Formula, Space group, Case, Theory, Remark, Result
La4Mg2N4S, No. 164, -, "r2SCAN+rVV10, for the best-conducting or the mean polarisation", -, lowest plasmon energy ħω_p (highest-conductivity or averaged polarization) 1.85 eV
KO12Sr3Ta4, No. 123, -, "r2SCAN, for the best-conducting or the mean polarisation", -, lowest plasmon energy ħω_p (highest-conductivity or averaged polarization) 2.21 eV
Al9Ga6Mg3Sc2, No. 166, -, "r2SCAN, for the best-conducting or the mean polarisation", -, lowest plasmon energy ħω_p (highest-conductivity or averaged polarization) 14.94 eV
MoRe2Ti, No. 225, "wavelength: 633, thickness: 10", "PBEsol, for the best-conducting or the mean polarisation", above a zero of ε1 at 0.61 eV that is too damped to count, lowest plasmon energy ħω_p (highest-conductivity or averaged polarization) 12.65 eV
La4Ti2W7O27, P321, "wavelength: 633, thickness: 10", "r2SCAN, for the best-conducting or the mean polarisation", -, lowest plasmon energy ħω_p (highest-conductivity or averaged polarization) 2.23 eV
ClHfK2Te2, No. 164, "wavelength: 555, thickness: 200", "PBEsol, for the best-conducting or the mean polarisation", -, lowest plasmon energy ħω_p (highest-conductivity or averaged polarization) 1.07 eV; ħω at interband Im ε = 1 (best-conducting or mean polarization) 0.58 eV
Ag8Nb3O13Sr3Ti, No. 2, "wavelength: 633, thickness: 10", "r2SCAN+rVV10, for the best-conducting or the mean polarisation", -, lowest plasmon energy ħω_p (highest-conductivity or averaged polarization) 2.13 eV
RhTe2, P-3m1, "wavelength: 1064, thickness: 10", "r2SCAN, for the best-conducting or the mean polarisation", above a zero of ε1 at 5.53 eV that is too damped to count, lowest plasmon energy ħω_p (highest-conductivity or averaged polarization) 19.48 eV
CeN2Ti, No. 62, "wavelength: 5000, thickness: 10", "r2SCAN, for the best-conducting or the mean polarisation", above a zero of ε1 at 0.32 eV that is too damped to count, lowest plasmon energy ħω_p (highest-conductivity or averaged polarization) 13.66 eV
N5Sm4Ta, No. 12, -, "r2SCAN, for the best-conducting or the mean polarisation", -, lowest plasmon energy ħω_p (highest-conductivity or averaged polarization) 1.97 eV
CaZr2N3, P-3m1, "wavelength: 633, thickness: 10", "PBEsol, for the best-conducting or the mean polarisation", -, lowest plasmon energy ħω_p (highest-conductivity or averaged polarization) 1.69 eV; ħω at interband Im ε = 1 (best-conducting or mean polarization) 0.54 eV
CN11O6Sc18, No. 25, -, "r2SCAN, for the best-conducting or the mean polarisation", -, lowest plasmon energy ħω_p (highest-conductivity or averaged polarization) 1.88 eV
SeV2, No. 129, -, "r2SCAN+rVV10, for the best-conducting or the mean polarisation", above a zero of ε1 at 0.31 eV that is too damped to count, lowest plasmon energy ħω_p (highest-conductivity or averaged polarization) 21.88 eV
AuLi2Sn2, No. 141, -, "r2SCAN, for the best-conducting or the mean polarisation", -, lowest plasmon energy ħω_p (highest-conductivity or averaged polarization) 12.21 eV
NiCuGa4, P4/mmm, -, "r2SCAN, for the best-conducting or the mean polarisation", above a zero of ε1 at 2.18 eV that is too damped to count, lowest plasmon energy ħω_p (highest-conductivity or averaged polarization) 14.77 eV
AlN8Si2Ti4, No. 160, "wavelength: 555, thickness: 200", "PBEsol, for the best-conducting or the mean polarisation", -, lowest plasmon energy ħω_p (highest-conductivity or averaged polarization) 1.78 eV